Computed values

With MS1, we obtain for SnSiO4 [#17] a formation energy per atom of -2.09 eV/atom. With r2SCAN+D3(BJ)-ATM, we obtain for Ba2RbO6At [#148] a formation energy per atom of -1.83 eV/atom. Calculations on Mg4Ag3RbSb4 [#107] with revTPSS (remark: doubtful: it includes the strain energy of another functional's geometry) yield a formation energy per atom of -0.15 eV/atom. Calculations on CdLiCsS2 [#156] with DFT-r2SCAN yield a formation energy per atom of -1.21 eV/atom. With DFT-PBEsol, we obtain for Co4IrNb [#216] a formation energy per atom of -0.18 eV/atom. With AM05, we obtain for AlNiSc2 [#123] a formation energy per atom of -0.47 eV/atom. Calculations on VRuPtPd [Pmmm] with PET-MAD-S 1.6 (machine-learned potential) yield a formation energy per atom of -0.27 eV/atom. Calculations on CuBa2LiO4 [#123] with DFT-r2SCAN yield a formation energy per atom of -2.02 eV/atom. With RPA@r2SCAN, we obtain for AlBaF6 [#225] a formation energy per atom of -3.30 eV/atom. Calculations on MoW2TaP4 [#187] with r2SCAN+SOC yield a formation energy per atom of -0.62 eV/atom. With DFT-HSE06, we obtain for SnCu2MgTe3Se [#8] a formation energy per atom of -0.49 eV/atom. Calculations on Ga4LuN5 [#87] with DFT (LDA) (remark: doubtful: it includes the strain energy of another functional's geometry) yield a formation energy per atom of -0.66 eV/atom.